[GW (G₀W₀@r2SCAN)] HgMg3Se4 (space group P-43m): calculated least direct gap = 2.94 eV, quasiparticle weight at valence top = 0.77, quasiparticle weight at conduction bottom = 0.80, calculated band gap with spin-orbit coupling = 2.83 eV, calculated least direct gap with spin-orbit coupling = 2.83 eV
[HSE06] CuF6FeMg (space group P4_2nm): calculated least direct gap = 1.33 eV